Computed values

LDA gives Ti$_{2}$Mo$_{2}$S$_{5}$Te$_{3}$ (P3m1) (+2.25% strain along [1-100], no Poisson relaxation) an electronic density of states near the Fermi level (within about 0.4 eV) of 0.472 states/eV per atom.

rVV10 predicts that Hf4ZrS9Te (P3m1) (+3% uniaxial strain along [11-20]) has an electronic density of states near the Fermi level (within about 0.4 eV) of 0.219 states/eV per atom, a strain energy of 7.040 meV per atom and an applied uniaxial stress (σ > 0 for tension) of 3.225 GPa.

r²SCAN+SOC gives RbK₂WS₄ (I-42m, No. 121) an electronic density of states near the Fermi level (within about 0.4 eV) of 0.560 states/eV per atom.

HSE gives Pd$_{9}$AlIn$_{2}$ (Immm) an electronic density of states near the Fermi level (within about 0.4 eV) of 0.277 states/eV per atom and an energy relative to the composition-weighted average of Pd$_{3}$In and Pd$_{3}$Al in their I4/mmm forms of -1.533 meV per atom.

r²SCAN gives BaCa$_{2}$FeO$_{5}$ (Immm) an electronic density of states near the Fermi level (within about 0.4 eV) of 0.193 states/eV per atom, a near-E$_{F}$ spin polarization of 79.45 %, a max. Γ phonon freq. (computed cell) of 587.9 cm^-1 and a max. atomic spin moment m$_{s}$ of 3.340 Bohr magnetons.

GGA-PBEsol gives Ca$_{3}$Mn$_{2}$O$_{5}$ (Immm) an electronic density of states near the Fermi level (within about 0.4 eV) of 0.198 states/eV per atom, a near-E$_{F}$ spin polarization of -47.89 %, a G$_{VRH}$ of 84.32 GPa, a Hill Young's modulus E$_{H}$ of 206.8 GPa, a max. Γ phonon freq. (computed cell) of 623.7 cm^-1 and a max. atomic spin moment m$_{s}$ of 2.726 Bohr magnetons.

LDA predicts that In4NSb2As (Pm) has an electronic density of states near the Fermi level (within about 0.4 eV) of 0.150 states/eV per atom.

HSE predicts that TiMoN$_{2}$ (P312) has an electronic density of states near the Fermi level (within about 0.4 eV) of 0.233 states/eV per atom.